Crystal; Method; Remark; Result
surface reaction SiH3SiH_ads → SiH3_ads + SiH_ads on NiSi2(111), Si termination; rev-vdW-DF2; -; "length of the breaking Si-Si bond at the TS 2.67 Å; modulus of the imaginary harmonic frequency of the transition structure on a rigid slab 124 1/cm; net charge on the adsorbate at the saddle point (Bader partitioning) 0.12 e; ΔE_ZPE‡ for the forward reaction -0.04 eV"
the reaction SiH3SiH2* → SiH3* + SiH2* on Ru(10-15); rev-vdW-DF2; a lower path, on which other bonds change too, may exist; "length of the breaking Si-Si bond at the TS 3.50 Å; modulus of the imaginary harmonic frequency of the transition structure on a rigid slab 126 1/cm; net charge on the adsorbate at the saddle point (Bader partitioning) 0.37 e; ΔE_ZPE‡ for the forward reaction -0.02 eV"
SiH2SiH2* → 2 SiH2* step on a slab of RuSi(110) (CsCl prototype) terminated by Ru/Si; rev-vdW-DF2; -; "length of the breaking Si-Si bond at the TS 3.80 Å; modulus of the imaginary harmonic frequency of the transition structure on a rigid slab 89 1/cm; net charge on the adsorbate at the saddle point (Bader partitioning) 0.51 e; ΔE_ZPE‡ for the forward reaction -0.08 eV"
Si3H8(ads) → SiH3SiH2(ads) + SiH3(ads) on hexagonal MoSi2(10-11) (Si termination); rev-vdW-DF2; "a lower path, on which other bonds change too, may exist; further bonds break past the saddle"; "length of the breaking Si-Si bond at the TS 2.60 Å; modulus of the imaginary harmonic frequency of the transition structure on a rigid slab 116 1/cm; net charge on the adsorbate at the saddle point (Bader partitioning) -0.11 e; ΔE_ZPE‡ for the forward reaction -0.06 eV"
the reaction SiH3SiH2SiH2* → SiH3SiH2* + SiH2* on Si-terminated CoSi2(111); rev-vdW-DF2; -; "length of the breaking Si-Si bond at the TS 2.60 Å; modulus of the imaginary harmonic frequency of the transition structure on a rigid slab 89 1/cm; net charge on the adsorbate at the saddle point (Bader partitioning) 0.12 e; ΔE_ZPE‡ for the forward reaction -0.01 eV"
surface reaction SiH3SiH2_ads → SiH3_ads + SiH2_ads at the Co/Si-terminated (100) surface of CoSi; rev-vdW-DF2; the saddle has no imaginary mode on a rigid slab; "length of the breaking Si-Si bond at the TS 3.16 Å; net charge on the adsorbate at the saddle point (Bader partitioning) 0.13 e; ΔE_ZPE‡ for the forward reaction -0.02 eV"
the reaction SiH3SiH* → SiH3* + SiH* on Si-terminated PtSi(011) (axes b < a < c); rev-vdW-DF2; -; "length of the breaking Si-Si bond at the TS 2.65 Å; modulus of the imaginary harmonic frequency of the transition structure on a rigid slab 131 1/cm; net charge on the adsorbate at the saddle point (Bader partitioning) 0.43 e; ΔE_ZPE‡ for the forward reaction -0.05 eV"
SiH2SiH2(ads) → 2 SiH2(ads) on Mo3Si(110) with Si termination; rev-vdW-DF2; a lower path, on which other bonds change too, may exist; "length of the breaking Si-Si bond at the TS 3.57 Å; modulus of the imaginary harmonic frequency of the transition structure on a rigid slab 121 1/cm; net charge on the adsorbate at the saddle point (Bader partitioning) -0.41 e; ΔE_ZPE‡ for the forward reaction 0.00 eV"